Calculated properties

VNCl4 (#2), neutral Va_N, 36-atom host supercell by r²SCAN+rVV10 -> net spin moment of the cell 1 μB, largest spin moment on one atom 0.970 μB
Co2NiCuAl4 (#123), neutral v_Ni, 32-atom host supercell by DFT-PBEsol (remark: doubtful) -> net spin moment of the cell 0.690 μB
Pb4Sn2SeTe5 (#156), In_Sn (next to 3 Se and 3 Te), on 1 of 6 sublattice sites by DFT-PBEsol (remark: doubtful: the moment doesn't fit the electron count, so bands are partly filled on this k-mesh) -> net spin moment of the cell 0.644 μB, largest spin moment on one atom 0.109 μB
Cd5ZnTe6 (R3), Sb substituting for Te (site 3 of 4), 1 in 12 by DFT (LDA) (remark: doubtful) -> net spin moment of the cell 0.001 μB, largest spin moment on one atom 0.000 μB
Ba6ZrS8 (#225), neutral v_S (6-fold site), 30-atom host supercell by DFT-PBEsol (remark: doubtful: the moment doesn't fit the electron count, so bands are partly filled on this k-mesh) -> net spin moment of the cell 0.560 μB, largest spin moment on one atom 0.017 μB
CdZn5S2Se4 (P1), Ag substituting for Zn (site 5 of 5), 1 in 10 by MS-PBEl (remark: doubtful: the moment doesn't fit the electron count, so bands are partly filled on this k-mesh) -> net spin moment of the cell 0.553 μB, largest spin moment on one atom 0.113 μB
Ba2FeTaO6 (#225), neutral Fe_Ta, 40-atom host supercell by MS-B86bl (remark: not the ground state) -> net spin moment of the cell 23 μB, largest spin moment on one atom 4.122 μB
Ba4Ti3O10 (#42), vanadium incorporated on the Ti sublattice (site 1 of 2), on 1 of 6 sublattice sites by DFT (r2SCAN) -> net spin moment of the cell 1 μB, largest spin moment on one atom 0.823 μB
zinc-blende GaP (F-43m), Se substituting for Ga, 12.5% Se by LAK (remark: doubtful) -> net spin moment of the cell 0.312 μB, largest spin moment on one atom 0.080 μB
Ta2O5 (Pmmn), Sn substituting for Ta, 12.5% Sn by DFT (r2SCAN) (remark: doubtful: the moment doesn't fit the electron count, so bands are partly filled on this k-mesh) -> net spin moment of the cell 0.750 μB, largest spin moment on one atom 0.102 μB
CN (#58), Ni_N, on 1 of 24 sublattice sites by r²SCAN+rVV10 -> net spin moment of the cell 1 μB, largest spin moment on one atom 0.279 μB
B3 ZnO, Fe_Zn, on 1 of 16 sublattice sites by optPBE-vdW (remark: doubtful: the moment doesn't fit the electron count, so bands are partly filled on this k-mesh) -> net spin moment of the cell 4.407 μB, largest spin moment on one atom 3.661 μB
C40 CrSi2 (P6222), Bi substituting for Si, 1 in 18 by DFT (LDA) -> net spin moment of the cell 0.926 μB, largest spin moment on one atom 0.211 μB
SrAl4O7 (#15), In_Sr, on 1 of 4 sublattice sites by DFT (r2SCAN) -> net spin moment of the cell 1 μB, largest spin moment on one atom 0.322 μB
Fe3AuO (#63), N_O, on 1 of 6 sublattice sites by HISS -> net spin moment of the cell 61.21 μB, largest spin moment on one atom 3.373 μB
AgGeTaO5 (C2/c), neutral Ag vacancy, 32-atom cell by DFT (r2SCAN) -> net spin moment of the cell 1 μB, largest spin moment on one atom 0.213 μB
TiAl2Cl8 (#15), neutral v_Al, 44-atom host supercell by vdW-DF2 -> net spin moment of the cell 5 μB, largest spin moment on one atom 1.673 μB
KAuSe2 (#127), neutral v_Au, 32-atom host supercell by DFT (LDA) (remark: doubtful) -> net spin moment of the cell 0.218 μB, largest spin moment on one atom 0.018 μB
zircon-type LuVO4 (#141), Ga_V, on 1 of 6 sublattice sites by MS0 -> net spin moment of the cell 2 μB, largest spin moment on one atom 0.369 μB
VMoO5 (#85), Mg_Mo, on 1 of 4 sublattice sites by DFT (r2SCAN) -> net spin moment of the cell 0.000 μB, largest spin moment on one atom 0.000 μB
Ca2LaTaO6 (R-3), Zr substituting for Ta, 1 in 7 by r²SCAN+D3(BJ)-ATM -> net spin moment of the cell 1 μB, largest spin moment on one atom 0.093 μB
Rb3SbF6 (#146), Sn_Sb, on 1 of 4 sublattice sites by vdW-DF2 -> net spin moment of the cell 1 μB, largest spin moment on one atom 0.380 μB
tetragonal LaVO4, Pt_V, x_Pt = 25% by r²SCAN+SOC -> net spin moment of the cell 1.044 μB, largest spin moment on one atom 0.468 μB, largest orbital moment on one atom, in size 0.386 μB
Zn2Si3O8 (#12), N_O (site 1 of 4), on 1 of 24 sublattice sites by DFT-PBEsol -> net spin moment of the cell 1 μB, largest spin moment on one atom 0.609 μB
Ag2CO3 (P21/m), Ni substituting for C, 1 in 6 by r²SCAN+rVV10 (remark: doubtful: the moment doesn't fit the electron count, so bands are partly filled on this k-mesh) -> net spin moment of the cell 3.254 μB, largest spin moment on one atom 1.872 μB
V5S8 (#12), In_V (site 3 of 3), on 1 of 10 sublattice sites by HSE12s -> net spin moment of the cell 16 μB, largest spin moment on one atom 1.910 μB
USb (Fm-3m), neutral Sb interstitial, 32-atom cell by DFT-PBEsol (remark: doubtful) -> net spin moment of the cell 41.13 μB
CaNi2P2O8 (R-3), Ba substituting for Ca, 1 in 4 by DFT (r2SCAN) -> net spin moment of the cell 0.000 μB, largest spin moment on one atom 1.699 μB
Sc3In3Al2N8 (#156), neutral v_Sc, 32-atom host supercell by DFT (r2SCAN) -> net spin moment of the cell 3 μB, largest spin moment on one atom 0.619 μB
Ta2CrSe4Te2 (P3m1), Bi substituting for Ta (site 1 of 2), 1 in 8 by hybrid DFT (HSE06) -> net spin moment of the cell 8.085 μB, largest spin moment on one atom 3.396 μB
ordered Sc0.5Al0.5N (#99), neutral v_Al (site 1 of 3), 48-atom host supercell by DFT-PBEsol (remark: doubtful: the moment doesn't fit the electron count, so bands are partly filled on this k-mesh) -> net spin moment of the cell 0.841 μB, largest spin moment on one atom 0.094 μB
Zn2SiO4-II, Ag_Si, on 1 of 8 sublattice sites by DFT (LDA) -> net spin moment of the cell 3 μB, largest spin moment on one atom 0.773 μB